LiY₂MnS₅ in Cmc2₁, No. 36 by r2SCAN -> size of the Mn NMR quadrupolar coupling C_Q 24.8 MHz, frequency of the uppermost Mn NQR line 7.36 MHz
TiMo in Imma by r2SCAN -> size of the Mo NMR quadrupolar coupling C_Q 1.75 MHz, frequency of the uppermost Mo NQR line 0.522 MHz
AlAsS₃ in C2/m, No. 12 by r2SCAN+rVV10 -> size of the As NMR quadrupolar coupling C_Q 132 MHz, frequency of the uppermost As NQR line 66.3 MHz
Hf₄CuInN₂ in P6̄m2, No. 187 by r2SCAN -> size of the In NMR quadrupolar coupling C_Q 409 MHz, frequency of the uppermost In NQR line 68.1 MHz, nitrogen electric field gradient (V_zz) -0.40 ×10²¹ V/m², asymmetry parameter η of the N EFG tensor 0.00, size of the N NMR quadrupolar coupling C_Q 0.198 MHz, frequency of the uppermost N NQR line 0.148 MHz
BeZnSi₂P₄ in I4̄, No. 82 by r2SCAN -> size of the Zn NMR quadrupolar coupling C_Q 0.365 MHz, frequency of the uppermost Zn NQR line 0.109 MHz, phosphorus electric field gradient (V_zz) -5.88 ×10²¹ V/m², asymmetry parameter η of the P EFG tensor 0.89
BiCr(PO₄)₂ in P3̄m1, No. 164 by r2SCAN+U -> size of the Cr NMR quadrupolar coupling C_Q 3.17 MHz, frequency of the uppermost Cr NQR line 1.59 MHz, phosphorus electric field gradient (V_zz) -2.32 ×10²¹ V/m², asymmetry parameter η of the P EFG tensor 0.00
SrLaAgSi₃ in Fmmm, No. 69 by r2SCAN -> size of the La NMR quadrupolar coupling C_Q 6.93 MHz, frequency of the uppermost La NQR line 1.45 MHz, silver electric field gradient (V_zz) 9.24 ×10²¹ V/m², asymmetry parameter η of the Ag EFG tensor 0.27
ordered CrSI₀.₅Br₀.₅ in Pmm2, No. 25 by r2SCAN+rVV10 -> size of the Br NMR quadrupolar coupling C_Q 161 MHz, frequency of the uppermost Br NQR line 80.9 MHz
SrCu₂Te₂ in P3̄m1, No. 164 by r2SCAN+rVV10 -> size of the Cu NMR quadrupolar coupling C_Q 6.53 MHz, frequency of the uppermost Cu NQR line 3.26 MHz, tellurium electric field gradient (V_zz) -5.04 ×10²¹ V/m², asymmetry parameter η of the Te EFG tensor 0.00
Co₂Ni₃As₂ in Ibam, No. 72 by r2SCAN -> size of the As NMR quadrupolar coupling C_Q 53.1 MHz, frequency of the uppermost As NQR line 27.3 MHz
ordered Na₀.₅Li₀.₅ScF₄ in Cmmm, No. 65 by r2SCAN -> size of the Li NMR quadrupolar coupling C_Q 0.099 MHz, frequency of the uppermost Li NQR line 0.049 MHz, scandium electric field gradient (V_zz) 5.56 ×10²¹ V/m², asymmetry parameter η of the Sc EFG tensor 0.99, size of the Sc NMR quadrupolar coupling C_Q 29.6 MHz, frequency of the uppermost Sc NQR line 5.67 MHz
TbTi2Ga4 in I4/mmm by r2SCAN -> size of the Ga NMR quadrupolar coupling C_Q 26.3 MHz, frequency of the uppermost Ga NQR line 13.5 MHz
MgZn₁₄Ga in Amm2, No. 38 by r2SCAN -> size of the Ga NMR quadrupolar coupling C_Q 33.9 MHz, frequency of the uppermost Ga NQR line 18.4 MHz
ScZr2Rh in Immm by r2SCAN -> size of the Zr NMR quadrupolar coupling C_Q 36.9 MHz, frequency of the uppermost Zr NQR line 10.8 MHz, rhodium electric field gradient (V_zz) -5.97 ×10²¹ V/m², asymmetry parameter η of the Rh EFG tensor 0.08
BaAg₂TiSe₃S in P1, No. 1 by r2SCAN+rVV10 -> size of the Ti NMR quadrupolar coupling C_Q 13.2 MHz, frequency of the uppermost Ti NQR line 2.59 MHz, sulfur electric field gradient (V_zz) 4.23 ×10²¹ V/m², asymmetry parameter η of the S EFG tensor 0.26, size of the S NMR quadrupolar coupling C_Q 7.09 MHz, frequency of the uppermost S NQR line 3.59 MHz
Cu2InBS4 in I-4 by r2SCAN -> size of the B NMR quadrupolar coupling C_Q 0.010 MHz, frequency of the uppermost B NQR line 0.005 MHz, sulfur electric field gradient (V_zz) 9.20 ×10²¹ V/m², asymmetry parameter η of the S EFG tensor 0.76, size of the S NMR quadrupolar coupling C_Q 15.4 MHz, frequency of the uppermost S NQR line 8.43 MHz
Zr4VN4 in I4/m by r2SCAN -> size of the V NMR quadrupolar coupling C_Q 3.14 MHz, frequency of the uppermost V NQR line 0.673 MHz, nitrogen electric field gradient (V_zz) -0.97 ×10²¹ V/m², asymmetry parameter η of the N EFG tensor 0.74, size of the N NMR quadrupolar coupling C_Q 0.477 MHz, frequency of the uppermost N NQR line 0.446 MHz
GaTiI₄ in C2/m, No. 12 by r2SCAN+U+rVV10 -> size of the Ti NMR quadrupolar coupling C_Q 26.0 MHz, frequency of the uppermost Ti NQR line 5.57 MHz
CaRh₆Sb₃As in P6̄m2, No. 187 by r2SCAN -> size of the Sb NMR quadrupolar coupling C_Q 150 MHz, frequency of the uppermost Sb NQR line 39.8 MHz, arsenic electric field gradient (V_zz) -2.17 ×10²¹ V/m², asymmetry parameter η of the As EFG tensor 0.00, size of the As NMR quadrupolar coupling C_Q 16.3 MHz, frequency of the uppermost As NQR line 8.17 MHz
Ca2Ni4GaGe3 in P-4m2 by r2SCAN -> size of the Ga NMR quadrupolar coupling C_Q 17.0 MHz, frequency of the uppermost Ga NQR line 8.50 MHz
La2Ni6ZnGe in C2/m by r2SCAN -> size of the Zn NMR quadrupolar coupling C_Q 28.2 MHz, frequency of the uppermost Zn NQR line 8.46 MHz, germanium electric field gradient (V_zz) -7.59 ×10²¹ V/m², asymmetry parameter η of the Ge EFG tensor 0.93, size of the Ge NMR quadrupolar coupling C_Q 36.0 MHz, frequency of the uppermost Ge NQR line 5.55 MHz
NiIr₂Ge₃ in R3̄c, No. 167 by r2SCAN -> size of the Ge NMR quadrupolar coupling C_Q 37.9 MHz, frequency of the uppermost Ge NQR line 6.19 MHz
CH₃OSCl in P2₁/c, No. 14 by r2SCAN+rVV10 -> size of the Cl NMR quadrupolar coupling C_Q 58.1 MHz, frequency of the uppermost Cl NQR line 29.1 MHz
SrRhPdGe₂ in I4̄m2, No. 119 by r2SCAN -> size of the Ge NMR quadrupolar coupling C_Q 28.4 MHz, frequency of the uppermost Ge NQR line 4.47 MHz